We ran r2SCAN+SOC on NbSeI (F-43m) (remark: doubtful: it includes the strain energy of another functional's geometry) and found that its formation energy per atom is -0.95 eV per atom. We ran PET-OMAD-S (machine-learned potential) on MgTiIrAl (F-43m) and found that its formation energy per atom is -0.59 eV per atom. We ran r2SCAN on the (001) surface of MgHgO2 (C2/c) (10.7 Å film) and found that its electron affinity is 3.39 eV. When Ca3IrNi6B2 (C2/m) is calculated with PBEsol+DMFT, the largest long-lived d-shell local moment in the paramagnetic state is 0.056 μB and the instantaneous d-shell moment (maximum over sites) is 0.994 μB.